Computed values

Measurements on Zn2SiO4 (willemite, R-3) find a formation enthalpy of -1645 kJ/mol, or -2.4352 eV/atom (298 K).
Task: estimate the PBE+D4 result for Zn2SiO4 (Pbam) (remark: doubtful: it includes the strain energy of another functional's geometry).
Answer: ΔHf -1.96 eV/atom

Q: What does PBE give for SnSi5 (Imm2) (at 1.5 GPa) (remark: doubtful: the gap is so narrow that the bands may be inverted)?
A: The harmonic average of the effective mass of holes over crystal directions is 0.197 m0.

Task: estimate the PBE result for ordered Cd2MnSe1.5Te1.5 (Pm, no. 6) (-3.6% biaxial strain in the (001) plane).
Answer: mean atomic volume 30.2 Å^3/atom

Q: What does RPBE give for ordered Cd0.5Hg0.5S (P-4m2, no. 115)?
A: The second-order elastic constant C33 is 57.94 GPa, the second-order elastic constant C44 is 23.20 GPa, the Poisson's ratio from the Hill-averaged bulk and shear moduli is 0.351, the isotropic aggregate VP is 3.473 km/s, the vt (polycrystal) is 1.663 km/s and the Debye temperature ΘD from the average sound velocity is 184.0 K.